HSE06 run on interstitial H near the Si2N2O/Si(001) interface, depth 0.5 Å into Si measured from interface 1, 1 Si neighbours bonded at charge +1, 1 Si at charge -1, Fermi energy at the Si VBM, H2-molecule reference (remark: one site in one model; includes a wider rearrangement of the stack; not checked against measurements) finished: defect formation energy in charge state +1 = -0.10 eV
HSE06 (relaxed in HSE06) run on Cl_i defect in amorphous In-Ga oxide, cation ratio In:Ga = 1:1, site where it sits as a chloride ion in charge state -1, Cl bonded to two In atoms at 2.46 and 2.66 Å, EF at the CBM, relative to ½Cl2 (remark: a learned potential made the glass; not checked against measurements; one site in one model) finished: formation energy in charge state -1 = 0.01 eV
RPBE//rev-vdW-DF2 run on cyclo[C(CH3)(SiI2)CHCHCHCH] adsorbed on Si-terminated ZrSi2(021) (axes c < a < b) (remark: the same calculation in rev-vdW-DF2 missed its lab check; some starts fell apart, so it may be short-lived) finished: reaction energy of formation from gaseous CH4, SiH4, HI and H2 = 6.78 eV
HSE06 run on interstitial hydrogen near the interfaces of Si3N4 with the two polar faces of GaN, 2.7 Å into amorphous Si3N4 from interface 1 (Ga face, (0001), of GaN against Si3N4), bonded to 1 N at charge +2 and to 1 Si at charge -1, EF at the GaN VBM, vs. H2 molecules (remark: one site in one model; the defect moves or rebonds away from this site; not checked against measurements) finished: defect formation energy in charge state +2 = -2.39 eV, defect formation energy in charge state +1 = -2.54 eV
rev-vdW-DF2 run on CH2CH2I* on Cl-precovered Ir(111), 7.8 Cl nm⁻², cell cross-section 1.03 nm^2 (remark: this method missed its lab check on clean surfaces; the search may have missed a lower arrangement of the layer) finished: formation energy w.r.t. CH4(g) + HI(g) + H2(g) = 1.94 eV, adsorption energy relative to that on the clean surface (positive = destabilized) = 1.52 eV
RPBE//rev-vdW-DF2 run on CCHCHCHC* on Si-terminated TiSi(210) (cell axes b < c < a) (remark: the same calculation in rev-vdW-DF2 missed its lab check) finished: energy of formation from CH4(g) and H2(g) = 7.61 eV
r2SCAN run on amorphous indium zinc oxide (1:5 In:Zn) with one O replaced by Cl, relative to half a molecule each of Cl2 and O2, electron chemical potential at the CBM, O site originally bonded to In at 2.04, 2.08 and 2.13 Å (remark: a learned potential made the glass; not checked against measurements; one site in one model; the ion has left its site, so it's more like an interstitial near a neutral vacancy; in a larger cell the conduction band may take its electrons) finished: formation energy in charge state -1 = 2.09 eV
optB88-vdW//rev-vdW-DF2 run on BH2 on N(CH3)2-precovered Mo(110) (2.7 N(CH3)2/nm²), cell cross-section 1.12 nm^2 (remark: the same calculation in rev-vdW-DF2 missed its lab check on clean surfaces) finished: energy of formation from BH3(g) and H2(g) = -2.38 eV, adsorption energy relative to that on the clean surface (positive = destabilized) = -0.07 eV
HSE06 (relaxed in HSE06) run on interstitial O in non-crystalline InGaZnO4, at a site where it rests at charge 0 as a peroxide ion, with O bonded to Ga at 1.98 Å, Zn at 2.23 Å, In at 2.25 Å, and O bonded to Ga at 1.97 Å, Zn at 2.43 Å, Fermi level at the conduction band minimum, against ½O2 (remark: a learned potential made the glass; not checked against measurements, and a related check on crystals missed; one site in one model) finished: formation energy in charge state -1 = -0.13 eV
DD-PBE0 run on O-site Cl dopant in amorphous InGaZnO (In/Ga/Zn = 1/1/2), on an O site originally bonded to In (2.04 Å), Zn (2.07 Å), Zn (2.10 Å), In (2.17 Å), EF at the CBM, referenced to ½Cl2 and ½O2 (remark: a learned potential made the glass; not checked against measurements; one site in one model; includes a lasting rearrangement of the glass) finished: formation energy in charge state +1 = 0.86 eV
HSE06 (relaxed in HSE06) run on interstitial O in non-crystalline In2O3, site whose q = 0 relaxed structure is a peroxide, In–O distances 2.12 and 2.20 Å to one O and 2.17 and 2.21 Å to its partner, n-type limit with EF at the CBM, ½O2 reservoir (remark: a learned potential made the glass; not checked against measurements, and a related check on crystals missed; one site in one model; includes a lasting rearrangement of the glass) finished: formation energy in charge state -1 = 0.60 eV, formation energy in charge state -2 = -0.48 eV
HSE06 run on near-interface C interstitial in nitrided SiO2/4H-SiC on the polar faces, 5.6 Å into the amorphous SiO2 from interface 1, the Si face, (0001), of 4H-SiC against nitrided SiO2, bonded to 1 O + 1 Si at charge +2, bonded to 1 O + 2 Si at charge -1, Fermi level at the VBM of 4H-SiC, against graphite (remark: one site in one model; includes a wider rearrangement of the stack; not checked against measurements) finished: defect formation energy in charge state +1 = 4.50 eV, defect formation energy in charge state 0 = 4.33 eV, defect formation energy in charge state -1 = 7.51 eV
optB88-vdW//rev-vdW-DF2 run on Rh(CH2CHCHCH2)Cp adsorbed on Rh(211) precovered with 7.9 NH per nm², 1.78 nm² cell (remark: the same calculation in rev-vdW-DF2 missed its lab check on clean surfaces) finished: formation energy (against Rh(CH2CHCHCH2)Cp(g)) = -1.15 eV
HSE06 run on V_O in amorphous In-Ga-Mg-O (In:Ga:Mg = 1:1:1 at. ratio), O coordination 3 In + 1 Mg, mean of 4 sites, Fermi level at EC, versus ½O2 (remark: a learned potential made the glass; not checked against measurements; at some sites another trap is over 1 eV lower) finished: formation energy in charge state 0 = 3.62 eV
rev-vdW-DF2 run on adsorbed Ru(CH2C(CH)CH2) on RuAl(110) with mixed Al/Ru termination (remark: this method missed its lab check) finished: energy of formation from Ru(s), CH4(g) and H2(g) = 4.35 eV
RPBE//rev-vdW-DF2 run on hydrogen atom on ruthenium (0001) at a MeCp precoverage of 2.5 per nm², cell cross-section 1.59 nm^2 (remark: the same calculation in rev-vdW-DF2 missed its lab check on clean surfaces) finished: ΔE_form, H2(g) reference = -0.40 eV
HISS run on interstitial O2 in amorphous Ga-Zn-O (Ga:Zn = 1:1), for EF at the CB minimum and a reservoir of O2 gas, at the edge of a void where it settles at charge 0 as triplet O2 with a 2.36 Å O–Zn bond, the remaining O having zero metal coordination (remark: a learned potential made the glass; not checked against measurements, and a related check on crystals missed; without dispersion; one site in one model) finished: formation energy in charge state 0 = 0.80 eV, formation energy in charge state -1 = -0.69 eV, formation energy in charge state -2 = -1.94 eV
HISS run on O vacancy near the amorphous HfO2/amorphous Al2O3 interface, 0.1 Å from interface 1 in a-Al2O3, coordinated by 1 Al and 2 Hf, EF at the a-HfO2 VBM, chemical potential referenced to O2 molecules (remark: one site in one model; not checked against measurements) finished: defect formation energy in charge state 0 = 7.16 eV, defect formation energy in charge state -1 = 12.66 eV, defect formation energy in charge state -2 = 18.93 eV
HISS run on oxygen interstitial near the heterointerface of an amorphous ZrO2 film on amorphous Al2O3, interface 1, 0.9 Å into a-Al2O3, charge +2: bonded to 2 Al + 1 Zr, charge -2: bonded to 3 Al, EF at VBM of a-ZrO2, against gas-phase O2 molecules (remark: one site in one model; not converged with the cell's size; its depth differs with its charge; not checked against measurements) finished: defect formation energy in charge state -2 = 5.51 eV
rev-vdW-DF2 run on ScCp2 adsorbed on Sc/Si-terminated ScSi(010) (axes c < a < b) (remark: this method missed its lab check) finished: energy of formation from Sc(s), CH4(g) and H2(g) = 7.65 eV
optB88-vdW//rev-vdW-DF2 run on SiH3SiHSiH2 on Co/Si-terminated CoSi2(110) (remark: the same calculation in rev-vdW-DF2 missed its lab check; some starts fell apart, so it may be short-lived) finished: energy of formation from SiH4(g) and H2(g) = -1.51 eV
HISS run on interstitial O near the HfO2/Si(001) interface, 8.0 Å into the Si from interface 2, the lower (001) face of Si against HfO2, bonded to 2 Si at charge 0, Fermi level at the VBM of Si, against O2 molecules (remark: one site in one model; not converged with the cell's size; not checked against measurements) finished: defect formation energy in charge state 0 = -3.01 eV
optB88-vdW//rev-vdW-DF2 run on Hf(CH3NCH2)(N(CH3)2)3 adsorbed on Si-terminated HfSi(210) (axes b < c < a) (remark: the same calculation in rev-vdW-DF2 missed its lab check) finished: formation energy ΔEf with respect to solid hafnium and gaseous CH4, NH3 and H2 = 2.56 eV
r2SCAN+rVV10//rev-vdW-DF2 run on Cu(cyclo[CCHCHCHCH]) adsorbed on Al/Cu-terminated η2-CuAl(001) (axes b < c < a) (remark: the same calculation in rev-vdW-DF2 missed its lab check) finished: energy of formation from Cu(s), CH4(g) and H2(g) = 6.31 eV
rev-vdW-DF2 run on SiH2I coadsorbed with a pre-existing acetylacetonate adlayer (1.9 acac per nm²) on a Ni/Si-terminated NiSi(111) slab, 1.54 nm² cell, acac: acetylacetonate (remark: this method missed its lab check on clean surfaces) finished: formation energy w.r.t. SiH4(g) + HI(g) + H2(g) = -1.62 eV
rev-vdW-DF2 run on SiH2CH3 adsorbed on Si-terminated IrSi(011) (axes b < a < c) precovered with 7.6 Si per nm², 1.57 nm² cell (remark: this method missed its lab check on clean surfaces) finished: formation energy w.r.t. CH4(g) + SiH4(g) + H2(g) = -0.54 eV, adsorption energy relative to that on the clean surface (positive = destabilized) = 0.79 eV
rev-vdW-DF2 run on cyclo[CH(SiI)CHCHCHCH](ads) on Ti5Si3(0001), Si/Ti-terminated (remark: this method missed its lab check; the program warned about an electronic state; some starts fell apart, so it may be short-lived) finished: reaction energy of formation from gaseous HI, SiH4, CH4 and H2 = 2.60 eV
r2SCAN run on O vacancy near the amorphous La2O3/amorphous HfO2 interface, a-La2O3 side, 1.2 Å from interface 1, local coordination 1 Hf + 3 La, Fermi level at the valence band maximum of a-La2O3, O2 molecule reference (remark: one site in one model; includes a wider rearrangement of the stack; not converged with the cell's size; a lower structure may be missing; not checked against measurements) finished: defect formation energy in charge state +2 = 1.18 eV
rev-vdW-DF2 run on extra H atom on NiAl(110) (Al/Ni termination) at a pre-existing H coverage of 11.0 nm⁻², cell cross-section 1.64 nm^2 (remark: this method missed its lab check on clean surfaces) finished: ΔE_form, H2(g) reference = -0.01 eV
r2SCAN+rVV10//rev-vdW-DF2 run on Zr(CH3CH(CH2)CH3)Cl3 adsorbed on Al-terminated D023-ZrAl3(110) (remark: the same calculation in rev-vdW-DF2 missed its lab check) finished: formation energy ΔEf with respect to solid zirconium and gaseous CH4, HCl and H2 = -4.14 eV
rev-vdW-DF2 run on CH3C(CH2)N adsorbed on Al/Cu-terminated θ-CuAl2(101) (remark: this method missed its lab check) finished: formation energy w.r.t. CH4(g) + NH3(g) + H2(g) = 2.43 eV
HISS run on interstitial O near the interface of a-SiO2 on a-InGaZnO4 (interface model 2), 0.4 Å from interface 2 on the amorphous SiO2 side, bonded to 2 O when charged +2 and to 1 Si + 2 Zn when charged -2, EF at the valence-band top of amorphous InGaZnO4, relative to molecular O2 (remark: one site in one model; the defect moves or rebonds away from this site; not converged with the cell's size; not checked against measurements) finished: defect formation energy in charge state -2 = 5.71 eV